| Formula | Space group | Method | Remark | Net moment [μB per atom] |
|---|---|---|---|---|
| Cu<sub>9</sub>Ga<sub>2</sub>Y | I4<sub>1</sub>/amd, tetragonal | r2SCAN meta-GGA | - | 0.00 |
| Co<sub>2</sub>NZr<sub>6</sub> | C2/m, monoclinic | r2SCAN meta-GGA | the magnetic order is undecided | 0.17 |
| AlHf<sub>4</sub>N<sub>3</sub> | P6<sub>3</sub>/mmc, hexagonal | r²SCAN+rVV10 | - | 0.00 |
| uranyl divanadate | P2<sub>1</sub>/c, monoclinic | HSE06 hybrid DFT | - | 0.00 |
| BaPb<sub>2</sub>H<sub>2</sub>(CO<sub>3</sub>)<sub>2</sub> | R-3m, rhombohedral | r²SCAN+rVV10 | - | 0.00 |
| GeO<sub>5</sub>Pb<sub>3</sub> | P2<sub>1</sub>, monoclinic | r²SCAN+rVV10 | - | 0.00 |
| Na2LiNi3O6 | P-1 | r²SCAN+U | - | 0.00 |
| PrY3Bi8Ta4O28 | P2/m | r2SCAN meta-GGA | 4f moments left out | 0.00 |
| AgGaS<sub>3</sub>Zn | Cm, monoclinic | HSE06+D3 | - | 0.00 |
| Hg<sub>7</sub>Te<sub>16</sub>Tl<sub>16</sub>W | P1, triclinic | r2SCAN meta-GGA | - | 0.00 |
| CaTe<sub>4</sub>Tm<sub>2</sub> | P2/m, monoclinic | r²SCAN+rVV10 | 4f moments left out | 0.00 |
| CsCl-type PtSc | - | r2SCAN meta-GGA | - | 0.00 |